First-principles data

orthorhombic BaCs2Sb2Sr (space group Pccm, no. 49), SL with (m, n) = (1, 1) / r2SCAN meta-GGA / theoretical E_g 1.46 eV
monoclinic CoNiSi2 (space group P21/m, no. 11), SL with (m, n) = (4, 4) / HSE06 hybrid DFT / net magnetic moment μ 0.15 μB/atom
Sc2Ni8ZnAu (space group P-4m2), 2 + 2 superlattice / r2SCAN meta-GGA / density of states within about 0.4 eV of the Fermi energy 0.832 states/eV per atom
HISeZr, nanosheet, bilayer, 180° twist, Se on top of I / HSE06+D3 / theoretical E_g (direct) 0.973 eV / interlayer binding energy of the bilayer 0.188 J m-2
orthorhombic AuNi2Pd2 (space group Pmmm, no. 47), SL with (m, n) = (1, 1) / r2SCAN meta-GGA / net magnetic moment μ 0.45 μB/atom
ScSeF (space group P4/nmm) / TASK / hole effective mass m_h* harmonically averaged over directions 0.475 m0
tetragonal BiOSbSr4 (space group I4mm, no. 107) / vdW-DF-cx / hole effective mass m_h* harmonically averaged over directions 0.232 m0
tetragonal Co2Mn2TiZr (space group P-4m2, no. 115), SL with (m, n) = (2, 2) / BLYP (remark: doubtful: it includes the strain energy of another functional's geometry) / E_f -0.23 eV/atom
tetragonal CuMoTi (space group P4/nmm, no. 129) / SevenNet-l3i5 (machine-learned potential) / VRH shear modulus G 41.70 GPa / polycrystalline Young's modulus (Hill) 114.1 GPa / stiffness matrix element C11 175.0 GPa / stiffness matrix element C12 125.4 GPa / stiffness matrix element C13 122.3 GPa / stiffness matrix element C33 212.0 GPa
orthorhombic BCCoSc (space group Pmm2, no. 25), SL with (m, n) = (1, 1) / DFT (PBEsol) / compression modulus 159 GPa
monoclinic Au2Li2SSe (space group C2/m, no. 12), SL with (m, n) = (2, 2) / HSE06 hybrid DFT / theoretical E_g 1.81 eV
monoclinic Al2AsBiH2Rb2 (space group Pm, no. 6), SL with (m, n) = (1, 1) / r2SCAN meta-GGA / CBM effective mass 0.17 m0
cubic LiRuSc2 (space group Fm-3m, no. 225) / r²SCAN+SOC / density of states within about 0.4 eV of the Fermi energy 0.623 states/eV per atom
monoclinic CaGe2N2Sr (space group P21/m, no. 11), SL with (m, n) = (2, 2) / r2SCAN meta-GGA / D_calc 4.844 g/cc / nearest-neighbor distance averaged over all atoms 2.044 angstrom / lattice constant a 7.314 angstrom / b-axis lattice constant 3.741 angstrom / c 7.542 angstrom / cell angle beta (conventional cell) 90.27 deg
orthorhombic AsGa3Sb2 (space group F222, no. 22) / r²SCAN+SOC (remark: doubtful: it includes the strain energy of another functional's geometry) / E_f 0.07 eV/atom
tetragonal AgAuPt6 (space group P4/mmm, no. 123), SL with (m, n) = (2, 2) / r2SCAN meta-GGA / volume 15.7 Å^3/atom
monoclinic Li2S3Si (space group Cc, no. 9) / DFT (PBEsol) / theoretical E_g 3.10 eV
NiO2, nanosheet, 180°-twisted bilayer, O-on-O stacking / DFT-LDA / ionization energy 8.23 eV
trigonal AgHf4HgN2 (space group P-3m1, no. 164), SL with (m, n) = (2, 2) / PET-OMAD-S (machine-learned potential) / E_f -1.05 eV/atom
PbSe2Sn, nanosheet, parallel-stacked bilayer, Pb on top of Sn / HISS / density of states within about 0.2 eV of the Fermi energy 0.242 states/eV per atom
Ni2SnTe2, nanosheet, bilayer, 180° twist, Te on top of Ni / HSE06+D3(BJ) / theoretical E_g 0.00 eV
tetragonal BaCoGa2Mg (space group P4/mmm, no. 123) / MACE-MPA-0 (machine-learned potential) / VRH shear modulus G 38.34 GPa / polycrystalline Young's modulus (Hill) 93.87 GPa / stiffness matrix element C11 150.9 GPa / stiffness matrix element C12 13.50 GPa / stiffness matrix element C13 13.13 GPa / stiffness matrix element C33 130.6 GPa
D019 SnTi3 (space group P63/mmc, no. 194) / SevenNet-0 (machine-learned potential) / E_f -0.35 eV/atom
trigonal SSeV (space group P3m1, no. 156), SL with (m, n) = (3, 3) / PBEsol+DMFT / largest screened d-shell local moment in the paramagnetic phase 0.498 μB / instantaneous d-shell moment (maximum over sites) 1.906 μB / m*/m_band 1.463
monoclinic CuGaTi4Zn6 (space group P2/c, no. 13), SL with (m, n) = (2, 2) / PET-OMat-S (machine-learned potential) / VRH shear modulus G 63.96 GPa / polycrystalline Young's modulus (Hill) 158.8 GPa / Hill-averaged Poisson ratio 0.241 / longitudinal wave velocity of the polycrystalline aggregate 5.340 km s⁻¹ / polycrystalline transverse sound velocity 3.118 km s⁻¹ / θ_D^el 416.7 K
orthorhombic NbO4Sb (space group Cmc21, no. 36) / r2SCAN meta-GGA / E_f -2.31 eV/atom
MgCuAgSnTe4 (space group P222), 1 + 1 superlattice / HSE06 hybrid DFT / theoretical E_g 0.00 eV
Hf2Ni3CuGa2 (space group P3m1) / PET-OMat-S (machine-learned potential) / E_f -0.52 eV/atom
orthorhombic AuNi4 (space group Immm, no. 71) / HSE06 hybrid DFT / net magnetic moment μ 0.67 μB/atom
tetragonal CrFeNi8 (space group P4/n, no. 85), SL with (m, n) = (2, 2) / r2SCAN meta-GGA / volume 10.9 Å^3/atom
monoclinic MgPb2S2Se2Sn (space group Cm, no. 8), SL with (m, n) = (1, 1) / r2SCAN meta-GGA / CBM effective mass 0.25 m0
Ge (space group P43212) / HSEsol / median of the energy distribution of optical transitions 2.741 eV